First-principles data

[r²SCAN molecular dynamics] (001) face of monoclinic HfO2, reconstructed while bare and then modified by O-to-S exchange at 2.8 per nm², recoil ejection of HfS from the surface, kick along the outward normal to the group HfS as a whole with ligands that it shared with its neighbours, which has 4 Hf-O, 1 Hf-S and 1 S-Hf bonds to the surface and whose Hf lies 1.16 Å below the highest atom, 1.06 nm² cell at 0 K, one trajectory after a recoil of 18.43 eV, the departing fragment being the kicked atoms with any ligands that hung on them, less any that have broken away: greatest force pulling the departing fragment back = 6.25 eV/Å, Δz at F_max for the departing fragment = 0.75 Å